We ran DFT (r2SCAN) on the B–Ca complex (B_Ga–Ca_Ga) in gallium nitride (charge -1, Cs symmetry, local vibrational mode: the 7th highest of 8 found about its light atoms, in a phonon gap) (remark: the structure may be metastable in r2SCAN) and found that its mode kinetic energy fraction on the defect B is 0.22, its proportion of the vibrational mode's kinetic energy carried by an N neighbour 1.56 Å away from the B of the defect (greater share of 2 such neighbours) is 0.14, its fraction of the mode's kinetic energy on an N atom 1.56 Å from the defect's B (smaller fraction of 2 such atoms) is 0.13, its kinetic energy distribution (KED) fraction for one nitrogen atom in the vicinity of the defect is 0.13, its fractional contribution to the kinetic energy of the mode from one nitrogen atom located 1.46 Å from the defect boron is 0.12 and its kinetic energy distribution (KED) fraction for one calcium atom in the vicinity of the defect is 0.08.

We ran r2SCAN+rVV10 on rescaled rev-vdW-DF2 geometries on subsurface interstitial Cl under the Ni-terminated δ-Ni2Si(100) surface (cell axes with b < a < c, 1.9 Cl/nm², most stable site 2.15–4.3 Å below the surface) (remark: the same calculation in rev-vdW-DF2 missed its lab check on pure metals; the clean slab may be magnetic; a whole plane shifted sideways, so it may depend on the slab's size; metastable, as a structure with a displaced host atom lies over 1 eV lower) and found that its solution energy E_sol of Cl relative to HCl(g) − ½ H2(g) (E_sol < 0 exothermic) is 6.83 eV.

We ran r2SCAN with semicore states on an O atom (bonded to 3 In at 2.09 to 2.18 Å) in In2O3 with an amorphous structure (melt-quench model no. 5, without defects) (remark: such values missed their lab check; a learned potential made the glass) and found that its ¹⁷O quadrupolar coupling constant C_Q is 3.79 MHz.

When Ga on Si's site next to interstitial Mn in diamond cubic Si [Fd-3m] (charge +1, spin 5/2, about C3v symmetry, nucleus: Si with 4 Si at 2.35 to 2.36 Å, 4.62 Å from the atom with the most spin, mean of 3 alike) is calculated with PBEsol on HSE06 geometries (remark: the isotropic part lacks core polarization), the isotropic part of the ²⁹Si hyperfine tensor is -2.20 MHz and the ²⁹Si anisotropic hyperfine parameter b (with A∥ = a + 2b) is -0.29 MHz.

We ran HSE06-D3(BJ)//r2SCAN+rVV10 on the reaction Br* + H* → HBr(g) (recombinative desorption) at the two atoms of one dimer (Ge-Br and Sn-H) on otherwise Cl-covered Ge(001)-2×1 (2.56 nm² cell) (remark: not checked against measurements) and found that its reaction energy ΔEr to the isolated products is 1.72 eV, its reaction energy with products still adsorbed is 1.07 eV and its product desorption energy is 0.65 eV.

We ran transition-state theory with Eckart tunneling on CCSD(T)//ωB97X-D3(BJ) on the gas-phase protolysis BBr2OH + H2O → BBr(OH)2 + HBr (remark: the same calculation in ωB97M-V missed its lab check on rates; its basis overbinds saddles with such heavy atoms, so the barrier is probably too low) and found that its log10 k at 100 °C (high-pressure limit, k in cm³ molecule⁻¹ s⁻¹) is -19.2, its log10 k at 200 °C (high-pressure limit, k in cm³ molecule⁻¹ s⁻¹) is -18.1, its log10 k at 300 °C (high-pressure limit, k in cm³ molecule⁻¹ s⁻¹) is -17.3 and its log10 k at 400 °C (high-pressure limit, k in cm³ molecule⁻¹ s⁻¹) is -16.7.

When Ti occupying one Hf site in a monoclinic HfO2(010) stack with Mo(110) top and bottom electrodes and extra O at an areal density of 5.6 nm⁻² (site in the monoclinic-phase HfO2 film with 7 O bonds, 10.5 Å from the electrode's outermost plane at interface 2, 9.4×10¹³ cm⁻²) is calculated with LAK (remark: one site in one model; not checked against measurements), the E_f at the electrode's Fermi level vs. hcp Ti and hcp Hf is 1.62 eV.

When the reaction CH3(g) + H* → CH4(g) (abstraction by a radical) at a surface Ge atom next to Si on (001)-oriented silicon with a chemisorbed hydrogen adlayer (2×1 reconstruction) (cell area 2.36 nm²) is calculated with r2SCAN+rVV10, the change in the slab's outward dipole per supercell on going from the initial surface to the saddle point is 0.07 e Å, the Hirshfeld partial charge of the reacting Ge at the TS is 0.05 e, the Hirshfeld partial charge of the reacting H at the TS is -0.05 e, the Hirshfeld partial charge of the reacting C at the TS is -0.10 e and the net change over the step in the simulation cell's out-of-plane dipole (positive outwards, initial surface to final surface, any gas-phase product removed) is -0.01 e Å.